non-crystalline InGaZnO₄ formed by cooling at 270 kelvin per picosecond, O atom (neighbours Zn at 1.96 Å (which has 2 O), Zn at 1.97 Å (4 O), In at 2.16 Å (6 O), In at 2.23 Å (5 O); 3.18 Å from the defect) at interstitial H (charge -1; as H on metal; nearest metals Zn at 1.6 Å, Ga at 2.4 Å, Ga at 2.6 Å, Zn at 3.3 Å and Zn at 3.4 Å) | DFT (r2SCAN) (remark: such values missed their lab check; a learned potential made the glass; usually not the lowest form at this charge; includes a lasting rearrangement of the glass) | quadrupole coupling C_Q of ¹⁷O 1.74 MHz | field-gradient asymmetry η 0.46
amorphous In-Ga-Zn oxide (In:Ga:Zn = 1:3:6), O atom (bonded to 1 Ga and 2 Zn at 1.79 to 1.97 Å) (the lower in coupling of 2 such), defect-free, quenched sample 2 | r²SCAN with semicore states (remark: such values missed their lab check; a learned potential made the glass) | quadrupole coupling C_Q of ¹⁷O -5.09 MHz
amorphous In-Ga-Zn oxide (In:Ga:Zn = 4:2:3), O atom (bonded to 1 In, 1 Ga and 1 Zn at 1.82 to 2.15 Å), defect-free, quenched sample 6 | LAK on r²SCAN geometries (remark: such values missed their lab check; a learned potential made the glass) | quadrupole coupling C_Q of ¹⁷O 4.88 MHz
amorphous-phase In₂O₃, O atom (bonded to 4 In at 2.13 to 2.29 Å), defect-free, quenched sample 1 | LAK on r²SCAN geometries (remark: such values missed their lab check; a learned potential made the glass) | quadrupole coupling C_Q of ¹⁷O 2.41 MHz
amorphous In-Ga oxide (In:Ga = 2:1), O atom (bonded to 2 In and 1 Ga at 1.82 to 2.10 Å), defect-free, quenched sample 1 | r²SCAN with semicore states (remark: such values missed their lab check; a learned potential made the glass) | quadrupole coupling C_Q of ¹⁷O 4.06 MHz
amorphous In-Ga-Zn oxide (In:Ga:Zn = 2:2:1), O atom (bonded to 2 In and 1 Ga at 1.88 to 2.06 Å), defect-free, quenched sample 5 | LAK on r²SCAN geometries (remark: such values missed their lab check; a learned potential made the glass) | quadrupole coupling C_Q of ¹⁷O 5.33 MHz
amorphous In-Zn oxide (In:Zn = 1:1), O atom (bonded to 3 In and 1 Zn; 3.79 Å from the defect) at interstitial H (charge +1; as a hydroxyl; nearest metals Zn at 2.4 Å, In at 2.5 Å, Zn at 2.6 Å, In at 2.6 Å and In at 2.7 Å) | DFT (r2SCAN) (remark: such values missed their lab check; a learned potential made the glass) | quadrupole coupling C_Q of ¹⁷O 2.11 MHz | field-gradient asymmetry η 0.81
amorphous Ga2O3, O atom (bonded to 3 Ga; 2.89 Å from the defect) at an O vacancy (charge +2; the missing O was bonded to 3 Ga; nearest metals Ga at 2.0 Å, Ga at 2.1 Å, Ga at 2.7 Å, Ga at 3.0 Å and Ga at 3.0 Å) | DFT (r2SCAN) (remark: such values missed their lab check; a learned potential made the glass; the sign means little, as η is near 1) | quadrupole coupling C_Q of ¹⁷O -3.60 MHz | field-gradient asymmetry η 0.96
amorphous In-Ga-Zn oxide (In:Ga:Zn = 10:1:1), O atom (bonded to 3 In and 1 Ga; 2.83 Å from the defect) at interstitial H (charge -1; as a hydroxyl; nearest metals In at 2.6 Å, Ga at 2.7 Å, In at 2.7 Å, In at 3.1 Å and Zn at 3.2 Å) | HSE06 on r²SCAN geometries (remark: such values missed their lab check; a learned potential made the glass; metals trap two of the electrons, and in HSE06 such forms are almost never as stable as charge +1; includes a lasting rearrangement of the glass) | quadrupole coupling C_Q of ¹⁷O -2.44 MHz
amorphous Ga-Zn oxide (Ga:Zn = 1:2), O atom (bonded to 1 Ga and 3 Zn; 3.22 Å from the defect) at an O vacancy holding one H (charge -1; as H on metal; the missing O was bonded to 2 Ga and 1 Zn; nearest metals Zn at 1.6 Å, Ga at 1.8 Å, Zn at 3.0 Å, Ga at 3.2 Å and Zn at 3.3 Å) | HSE06 on r²SCAN geometries (remark: such values missed their lab check; a learned potential made the glass; metals trap two of the electrons, and in HSE06 such forms are almost never as stable as charge +1) | quadrupole coupling C_Q of ¹⁷O 3.07 MHz
amorphous indium gallium zinc oxide with an atomic ratio of In:Ga:Zn = 1:3:2, O atom (bonded to 1 In and 2 Ga; to 1 In and 3 Ga without the defect; 3.60 Å from the defect) at interstitial H (charge +1; as a hydroxyl; nearest metals Zn at 2.4 Å, Ga at 2.4 Å, In at 2.7 Å, Zn at 3.1 Å and In at 3.1 Å) | DFT (r2SCAN) (remark: such values missed their lab check; a learned potential made the glass) | quadrupole coupling C_Q of ¹⁷O 4.21 MHz | field-gradient asymmetry η 0.51
amorphous In-Ga oxide (In:Ga = 1:2), O atom (bonded to 1 In and 3 Ga; 2.43 Å from the defect) at an O vacancy holding one H (charge -1; as H on metal; the missing O was bonded to 2 In and 2 Ga; nearest metals Ga at 1.9 Å, Ga at 2.4 Å, In at 2.5 Å, In at 2.6 Å and In at 2.7 Å) | HSE06 on r²SCAN geometries (remark: such values missed their lab check; a learned potential made the glass; metals trap two of the electrons, and in HSE06 such forms are almost never as stable as charge +1) | quadrupole coupling C_Q of ¹⁷O 2.89 MHz
amorphous In-Ga-Zn oxide (In:Ga:Zn = 5:1:6), O atom (bonded to 2 In, 1 Ga and 1 Zn at 1.84 to 2.47 Å), defect-free, quenched sample 4 | LAK on r²SCAN geometries (remark: such values missed their lab check; a learned potential made the glass) | quadrupole coupling C_Q of ¹⁷O 2.88 MHz
amorphous indium gallium zinc oxide with an atomic ratio of In:Ga:Zn = 5:1:3, O atom (bonded to 2 In, 1 Ga and 1 Zn at 1.95 to 2.34 Å), defect-free, quenched sample 4 | r²SCAN with semicore states (remark: such values missed their lab check; a learned potential made the glass) | quadrupole coupling C_Q of ¹⁷O -2.00 MHz
amorphous In-Ga-Zn oxide (In:Ga:Zn = 4:1:1), O atom (bonded to 2 In and 1 Ga; 3.19 Å from the defect) at an O vacancy holding two H (charge +2; as one H on metal and a hydroxyl; the missing O was bonded to 3 In and 1 Ga; nearest metals In at 2.2 Å, In at 2.2 Å, In at 2.3 Å, Ga at 2.4 Å and In at 3.1 Å) | LAK on r²SCAN geometries (remark: such values missed their lab check; a learned potential made the glass) | quadrupole coupling C_Q of ¹⁷O 4.67 MHz
amorphous indium gallium zinc oxide with an atomic ratio of In:Ga:Zn = 3:1:2, O atom (bonded to 3 In; 3.51 Å from the defect) at interstitial H (charge -1; as a hydroxyl; nearest metals In at 2.7 Å, In at 2.8 Å, In at 2.8 Å, Ga at 2.9 Å and Zn at 3.3 Å) | HSE06 on r²SCAN geometries (remark: such values missed their lab check; a learned potential made the glass; it may ionize in a larger cell; metals trap two of the electrons, and in HSE06 such forms are almost never as stable as charge +1) | quadrupole coupling C_Q of ¹⁷O 6.45 MHz